Computed values

crystal  system  theory  remark  segregation energy from substitutional solution in bulk molybdenum (negative when the solute is bound) [eV]
P at a Σ3(110) twist GB in bcc Mo  solute swapped for a Mo atom 1.2 Å from the plane of the boundary, one per 0.84 nm² of boundary area  r²SCAN  this method missed its lab check  -0.43